Simulation summary

The Arᵢ defect in Bi₃SbTe₆ (R3̄m) (alloy with an ordered atomic arrangement) was studied in HSE06 (remark: a lower state may be missing; spin-orbit coupling matters here, and is left out; the carriers may be the host's own; a charge may not be stable; the guest may have taken a host atom's site; this method missed its lab check), where its transition level above valence band (+4/0) equals 0.03 eV and its transition level below conduction band (+4/0) equals 0.69 eV. Within r2SCAN, the N(O)–N(O) complex in Si₂N₂O (Cmc2₁) (lowest-energy structure taken separately for each charge) (remark: not checked against measurements) is found to have a transition level above valence band (+1/0) of 1.14 eV, a pressure coefficient of the transition level's height above the valence band (+1/0) of 11 meV/GPa and a pressure coefficient of the transition level's depth below the conduction band (+1/0) of 55 meV/GPa. Within DD-r2SCAN, Pb on Mg's site in MgO (Fm-3m) (net spin 0 μB at charge +2 and 1 μB at charge +1) is found to have a transition level above valence band (+2/+1) of 4.11 eV and a transition level below conduction band (+2/+1) of 4.51 eV. oxygen interstitial defect in amorphous In-Ga-Zn oxide of metal composition In:Ga:Zn = 3:2:1 (site where it relaxes to a peroxide ion at charge 0, O bonded to In (2.28, 2.43, 2.49 Å) and its partner O bonded to In (2.14, 2.20, 2.43 Å)) was studied in HSE06 (remark: a learned potential made the glass; not checked against measurements, and a related check on crystals missed; one site in one model), where its transition level above valence band (0/-2) equals 1.04 eV. Within r2SCAN, the Nᵢ defect in m-ZrO₂ (spin magnetic moments of 0 and 1 μB in charge states -1 and -2, respectively) (remark: one charge is never the lowest (negative U); this method missed its lab check) is found to have a transition level above valence band (-1/-2) of 3.59 eV and a transition level below conduction band (-1/-2) of 0.56 eV. Within HSE06, the P(Si)–Ti(Si) complex in beta-Si₃N₄ (lowest-energy structure taken separately for each charge) (remark: not checked against measurements) is found to have a transition level above valence band (0/-2) of 4.39 eV, a pressure coefficient of the transition level's height above the valence band (0/-2) of 17 meV/GPa and a pressure coefficient of the transition level's depth below the conduction band (0/-2) of -3 meV/GPa. The Cᵢ defect in ordered Ga₀.₅Al₀.₅Sb (P4̄m2) (alloy with an ordered atomic arrangement) was studied in HSE06 (remark: a charge may not be stable; a lower state may be missing; spin-orbit coupling matters here, and is left out; this method missed its lab check), where its transition level above valence band (-1/-2) equals 0.95 eV and its transition level below conduction band (-1/-2) equals 0.14 eV. The Ir(Si) defect in Si₂CN₄ (Aea2) was studied in G0W0 from r2SCAN + r2SCAN relaxation energies (remark: spin-orbit coupling matters here, and is left out; less sure for a partly filled d or f shell; an unsure finite-size correction; the carriers may be the host's own; a charge may not be stable; the host's gap may be too narrow; not converged with the cell's size; not checked against measurements), where its transition level above valence band (-2/-3) equals 5.44 eV.